molybdenum(IV) telluride (MoTe2), two-dimensional (2D) nanosheet, bilayer, one layer rotated by 180°, Te directly above Mo / DFT-LDA / electron affinity: 4.12 eV
Bi2SeTe2, two-dimensional (2D) nanosheet / HSE06 hybrid DFT / electron affinity: 4.34 eV
BiSbTe3, sheet / PBE+D3(BJ) / electron affinity: 4.22 eV
platinic oxide (PtO2), two-dimensional (2D) nanosheet, bilayer, one layer rotated by 180°, O directly above O / HSE06@PBE / electron affinity: 5.04 eV
SnSb2Te4, sheet, two layers, turned 180°, Te over a deeper Te / rVV10 (remark: doubtful) / electron affinity: 4.48 eV
SnS2, sheet, two layers, parallel, S over S / optB88-vdW / electron affinity: 5.60 eV
MoSeTe, two-dimensional (2D) nanosheet, bilayer, parallel stacking, Se above a hollow site / PBE+D3(BJ) (remark: doubtful) / electron affinity: 3.41 eV
Ga2SeS, two-dimensional (2D) nanosheet, bilayer, one layer rotated by 180°, Se directly above S / r2SCAN meta-GGA (remark: doubtful) / electron affinity: 4.04 eV
dibismuth tritelluride (Bi2Te3), two-dimensional (2D) nanosheet, parallel bilayer, Te-on-Te stacking / DFT-LDA / electron affinity: 4.57 eV
Hf2N2IBr, sheet, two layers, parallel, I over Br / DFT-LDA (remark: doubtful) / electron affinity: 5.01 eV
WSeTe, sheet / vdW-DF (remark: doubtful) / electron affinity: 4.08 eV
Bi2SSe2, sheet, two layers, parallel, Se over Bi / r2SCAN+rVV10 / electron affinity: 5.01 eV